Simulation summary

hBN:C [C_B at (-1,-2), (0,-1), (0,0) + C_N at (-1,-2), (0,-1), (0,0), strain (+2%, +2%)] by r²SCAN Berry phase and orbital centroids → dipole moment change on excitation 2.54 D
tetragonal Ca3 Ge1 O5 (space group No. 129) by r2SCAN → net magnetic moment μ 0.00 μ_B/atom
hexagonal P1 Pt1 Ra1 (space group No. 187), (11-20) surface plane by r2SCAN → surface energy γ 0.64 J m-2
triclinic iron(III) arsenate (space group No. 2) by r²SCAN+U → ρ 4.01 g/cm^3; vs measured: FeAsO4 (monoclinic, P21/c): density = 4.32 g/cm³ (single crystal, specific gravity)